formula; space group; system; method; remark; result
Li2TaNbO6; R-3, #148; -1% biaxial strain in the (10-10) plane; MACE-MPA-0 (machine-learned potential); -; "strain energy Es 2.080 meV per atom; mean in-plane normal stress in the tension-positive convention -3.041 GPa"
CaCd2As2; P-3m1; +3% biaxial strain in the (0001) plane, other dimensions held; GGA-PBE; -; "strain energy Es 15.80 meV per atom; mean in-plane normal stress in the tension-positive convention 3.375 GPa"
Ga7P3Sb4; R3m, #160; +2% uniaxial strain along [0001], other dimensions held; BLYP+D3(BJ); -; "strain energy Es 3.843 meV per atom; stress along the uniaxial loading direction (positive for tension) 2.406 GPa"
Cu2AgSn; Fm-3m, #225; +4.5% shear strain between [110] and [001]; MACE-MPA-0 (machine-learned potential); -; "strain energy Es 4.866 meV per atom; σ_shear 2.162 GPa"
rocksalt barium telluride; -; -3% uniaxial strain along [111]; PET-OMat-S (machine-learned potential); -; "strain energy Es 3.597 meV per atom; stress along the uniaxial loading direction (positive for tension) -0.823 GPa"
Fe3Ge; Pm-3m, #221; -1.5% uniaxial strain along [110], other dimensions held; PET-OMat-S (machine-learned potential); -; "strain energy Es 2.355 meV per atom; stress along the uniaxial loading direction (positive for tension) -4.309 GPa"
YAuCu4; F-43m, #216; +3% biaxial strain in the (001) plane; SevenNet-l3i5 (machine-learned potential); -; "strain energy Es 11.09 meV per atom; mean in-plane normal stress in the tension-positive convention 3.722 GPa"
hcp magnesium metal; -; -2.4% biaxial strain in the (11-20) plane; PBE+D3; doubtful; strain energy Es 6.887 meV per atom
ordered In0.25Al0.75As; Amm2, #38; -0.5% biaxial strain in the (010) plane; SevenNet-l3i5+D3(BJ) (machine-learned potential); -; "strain energy Es 0.439 meV per atom; mean in-plane normal stress in the tension-positive convention -0.581 GPa"
Ti3W3Ir2; Pmm2; +2.4% biaxial strain in the (001) plane, other dimensions held; MACE-MPA-0 (machine-learned potential); -; "strain energy Es 30.23 meV per atom; mean in-plane normal stress in the tension-positive convention 11.85 GPa"
WS2; P63/mmc; +1.2% biaxial strain in the (0001) plane; PET-MAD-S 1.6+D3(BJ) (machine-learned potential); -; "strain energy Es 5.337 meV per atom; mean in-plane normal stress in the tension-positive convention 3.922 GPa"
Ru4Pt2NiAl7; P4mm; -1.2% uniaxial strain along [110]; MACE-MPA-0 (machine-learned potential); -; "strain energy Es 1.583 meV per atom; stress along the uniaxial loading direction (positive for tension) -3.107 GPa"
ZrMoN2; P-3m1; +2% biaxial strain in the (11-20) plane; SevenNet-l3i5 (machine-learned potential); -; "strain energy Es 11.10 meV per atom; mean in-plane normal stress in the tension-positive convention 8.024 GPa"
Ba2LaCu2TlO7; Pmm2, #25; +0.5% uniaxial strain along [001]; MACE-MPA-0 (machine-learned potential); -; "strain energy Es 0.140 meV per atom; stress along the uniaxial loading direction (positive for tension) 0.594 GPa"
Ge2BiSbS5; R3m, #160; +3% uniaxial strain along [1-100]; rev-vdW-DF2; -; "strain energy Es 3.645 meV per atom; stress along the uniaxial loading direction (positive for tension) 1.711 GPa"
ScAlN2; P4/mmm; +1% biaxial strain in the (001) plane; GGA-PBE; -; "strain energy Es 2.470 meV per atom; mean in-plane normal stress in the tension-positive convention 3.943 GPa"
ordered Mg0.5Zn0.5Se; P3m1, #156; +1.6% biaxial strain in the (0001) plane; PBEsol+D3(BJ); -; "strain energy Es 3.497 meV per atom; mean in-plane normal stress in the tension-positive convention 1.425 GPa"
Mo4SSe7; P3m1; -2.4% biaxial strain in the (0001) plane; PBE+D3(BJ); -; "strain energy Es 17.11 meV per atom; mean in-plane normal stress in the tension-positive convention -5.979 GPa"
ordered GaP0.6As0.4; R3m, #160; +1% uniaxial strain along [0001]; GGA-PBEsol; -; "strain energy Es 0.886 meV per atom; stress along the uniaxial loading direction (positive for tension) 1.470 GPa"
WSeTe; -; 2D sheet, +2.4% biaxial strain in its plane; GGA-PBEsol; -; "strain energy Es 14.37 meV per atom; average in-plane stress (tensile positive) 2.871 N/m"
4H-ZnS; P63mc; +0.8% biaxial strain in the (10-10) plane; Stillinger-Weber (force field); -; "strain energy Es 0.740 meV per atom; mean in-plane normal stress in the tension-positive convention 0.726 GPa"
Cd4Zn2SSe5; P3m1, #156; -0.5% biaxial strain in the (0001) plane; MACE-MPA-0 (machine-learned potential); -; "strain energy Es 0.359 meV per atom; mean in-plane normal stress in the tension-positive convention -0.425 GPa"
ordered Cd0.5Hg0.5Se; P3m1, #156; -0.5% biaxial strain in the (0001) plane; GGA-PBE; -; "strain energy Es 0.392 meV per atom; mean in-plane normal stress in the tension-positive convention -0.393 GPa"
YSi2TaO8; I-4m2, #119; +1% uniaxial strain along [100]; SevenNet-l3i5 (machine-learned potential); -; "strain energy Es 1.164 meV per atom; stress along the uniaxial loading direction (positive for tension) 3.228 GPa"